Calculated properties

compound  system  functional  remark  result
gas-phase ion-pair formation e⁻ + Ti(MeCp)Cl3 → TiCl3⁻ + MeCp⁺ + e⁻  -  B2GP-PLYP-D3(BJ)//ωB97X-D3(BJ)  not checked against measurements; a ground state's spin is unsure  minimum energy thermochemically required for the reaction at 0 K 9.45 eV
aqueous cleavage of the Si-C bond of Si(OH)3-C≡CH (a cluster model of a low-k film, as made or after a plasma) by HF2⁻  3 further explicit waters, etchant at 1 mol/L, an alternative to the lowest path found, associative path  ωB97M-V/SMD//B3LYP-D4  this method missed its lab check  overall free-energy barrier ΔG‡ (25 °C, largest climb from the reactants or any earlier minimum) 59.7 kJ/mol
cubic diamond (carbon)  N_C-Si_C pair, charge +1, atom: Si with 1 N at 1.72 Å and 3 C at 1.72 Å, part of the defect  r²SCAN ΔSCF  such values missed their lab check; the frozen core may make Si's shifts 10 to 20% too large  Si 2p binding energy minus that of silicon substituting for carbon in charge state 0 1.93 eV; initial-state Si 2p binding-energy shift with respect to the Si_C defect with charge 0 1.86 eV; final-state contribution to the Si 2p core-level shift relative to Si on the C site in charge state 0 0.07 eV
Ag⁻ + NH₃ channel in DEA to Ag(NH₃) in the gas phase  -  PBE0-D3(BJ)//ωB97X-D3(BJ)  not checked against measurements  minimum energy thermochemically required for the reaction at 0 K -0.88 eV
vacuum-separated Hf₀.₅Zr₀.₅O₂ (100) slab containing 6 cation planes and constructed from the nonpolar orthorhombic structure (space group Pbcn)  indexed on a 4.9 × 5.7 × 5.2 Å cell, Hf and Zr in alternate planes, with 1 H2O taken up on each face per 30 Å² cell  PBEsol on r²SCAN+rVV10 geometries  not checked against measurements; sensitive to the arrangement of H  abs(E_vac(top face) − E_vac(bottom face)) 0.02 eV
gaseous AsH2(NMe2)  name: (dimethylamino)arsine  PBE0-D3(BJ)//ωB97X-D3(BJ)  not checked against measurements; the ion is at best metastable  adiabatic electron affinity (AEA) -0.63 eV; anion vertical electron detachment energy (VEDE) 0.46 eV
tetragonal (P42/nmc) Hf0.5Zr0.5O2 with uncompensated vacancies on 3.12% of the O sites  clamped to the polar phase's (001) plane at 0% biaxial strain, in its own lowest orientation, one quasi-random Hf16Zr16O62 cell  r²SCAN  the same calculation in r2SCAN+rVV10 missed its lab check  mean static relative permittivity at constant strain 81.3; static permittivity normal to the film at fixed strain, with its fourfold axis in the film's plane 115.7; lowest eigenvalue of the clamped static dielectric tensor 17.9; middle principal static relative permittivity at fixed strain 110.2; ε_max^S (static, largest principal value) 115.8
reaction CH3C(CH2)C(CH2)(CH3)O* → dmbd* + O* on Ru(10-11)  dmbd: 2,3-dimethylbutadiene  harmonic transition-state theory on r²SCAN+rVV10//rev-vdW-DF2  the same calculation in rev-vdW-DF2 missed its lab check on barriers  log10 k_fwd (s⁻¹) at 200 °C 8.9; log10 k_fwd (s⁻¹) at 300 °C 9.7; log10 k_fwd (s⁻¹) at 400 °C 10.2; log10 of the reverse rate coefficient in s⁻¹ per surface site at 300 °C, for unit coverages of the reacting species -1.4
OH/H-terminated Ge(100)-(2×1) (one of each per dimer, all OH on the same side of the dimer row)  band of the rock of CH2 bonded to C and N (mixed with the rock of CH3 bonded to C; rock of CH3 bonded to N; the higher in wavenumber of 2 such; 2 modes per cell) at the reacting site after the step O-H* + Hf(NEtMe)4 → O-Hf(NEtMe)3* + HNEtMe, 1.3 nm² cell  r²SCAN+rVV10  the product may have lower forms  portion of the band attributable to the stated motion 31 %
Si-Ge bond breaking by OH⁻(aq) in SiGe modeled as a SiH₃-GeH₃ cluster  3 further explicit waters, etchant at 1 mol/L, associative path  PBE0-D3(BJ)/SMD//B3LYP-D4  this method missed its lab check  Gibbs free energy of association of the separated reactants into the reactant complex at 25 °C 31.7 kJ/mol; G_rel of the 1st TS (forming Si–O bond, 25 °C, zero at separated reactants) 55.5 kJ/mol; Gibbs free energy of the first intermediate (adduct) relative to the separated reactants at 25 °C 23.6 kJ/mol; G(INT2) − G(separated reactants) at 25 °C (bond broken, new group on the center) 15.1 kJ/mol; ΔG‡ for H transfer via TS3 measured from the separated reactants at 25 °C 17.1 kJ/mol; relative Gibbs energy of the post-reaction complex (25 °C, separated reactants as zero) -50.5 kJ/mol
AlMe2Cl adsorbed on α-quartz SiO2(10-10) with 7.6 vicinal silanols per nm²  coverage 0.76 per nm², intact  r²SCAN+rVV10  -  adsorbate charge state from Bader charge analysis (net charge, electron gain negative) 0.07 e; adsorption-induced vacuum level shift 0.35 eV
antipolar orthorhombic Pbca HfO₂  stress-free  HSE06 on r²SCAN+rVV10 geometries  -  calculated electronic band gap 6.07 eV
Ruddlesden-Popper phase Sr₂TiO₄ with 2 Pb substituted for Sr in a cell of 4 formula units  lowest arrangement found, stress-free, space group P-1, the ideal Ruddlesden-Popper cell's axes a ≤ b  DFT-LDA  the same calculation in r2SCAN+rVV10 missed its lab check  a-axis soft-mode frequency 97 1/cm; soft TO mode frequency for E ∥ b 147 1/cm; frequency of the soft mode polarized along c 206 1/cm; soft-mode fraction of the ionic dielectric tensor component ε_ion,aa 0.11; fraction of the b-axis ionic permittivity due to the soft mode 0.22; soft-mode fraction of the ionic dielectric constant along c 0.26
gaseous NbO2Cl  name: chlorodioxoniobium  r²SCAN-D4//ωB97X-D3(BJ)  not checked against measurements  vertical ionization energy 10.82 eV; IE_ad 10.47 eV; EA_v 2.23 eV; adiabatic electron affinity (AEA) 2.43 eV; anion vertical electron detachment energy (VEDE) 2.56 eV
surface decomposition of WO₂I* to WOI* + O* on the Si termination of tetragonal-phase WSi₂(112)  -  harmonic transition-state theory on RPBE//rev-vdW-DF2  the saddle has no imaginary mode on a rigid slab  log10 k_fwd (s⁻¹) at 200 °C -1.0; log10 k_fwd (s⁻¹) at 300 °C 1.4; log10 k_fwd (s⁻¹) at 400 °C 3.1
bare beta-Si₃N₄ (0001)  band of the C-H stretch of CH2 bonded to C and N (the highest in wavenumber of 3 such; 2 modes per cell) at the reacting site after the step Hf(NEtMe)4 → Hf(NEtMe)3* + NEtMe*, 1.5 nm² cell  r²SCAN+rVV10  not checked against measurements; the product may have lower forms  out-of-plane IR intensity per cell 0.8 km/mol